Computed values

[PBEsol] Cu2CoSnS4 (copper cobalt tin sulfide) (Fmm2), uniaxial strain ε = +1% along [001]: lattice constant a = 7.510 Å, lattice constant b = 7.538 Å, lattice constant c = 10.59 Å, density = 4.796 g/cm³, mean distance to the nearest neighbour = 2.257 Å, shortest distance from Co to its first shell of neighbours = 2.211 Å [measured: unstrained Cu2CoSnS4 (tetragonal, I-42m): density 4.56 g/cm³ (calculated from lattice parameters, X-ray)]
[PBE] Ca3MnAg5 (R-3): lattice constant a = 8.620 Å, lattice constant c = 19.29 Å